Formula & Space group & Theory & Shear modulus [GPa] & Young's modulus [GPa] \\
\hline
MoGa2O6 & P4_2/mnm & r²SCAN & 104 & 269 \\
MgZnSe2 & Pmn21 & r2SCAN+rVV10 & 22 & 59 \\
ScInB2O6 & R-3 & r²SCAN & 82 & 214 \\
AlFe8 & R-3 & r²SCAN & 79 & 203 \\
Sn15CuTe16 & R3m & r2SCAN+rVV10 & 19 & 49 \\
Zn4CdS5 & P3m1 & r2SCAN+rVV10 & 29 & 77 \\
YHf2B6 & P6/mmm & GGA-PBEsol & 227 & 512 \\
YCuIn & P-62m & r²SCAN & 45 & 115 \\
La8Si5ON14 & P-1 & r²SCAN & 69 & 178 \\
PdMoZr2 & Fm-3m & r²SCAN & 64 & 170 \\
Ni2Zr2Si3 & Cmcm & r²SCAN & 101 & 254 \\
Ga4Ti3 & P2/m & r²SCAN & 79 & 192 \\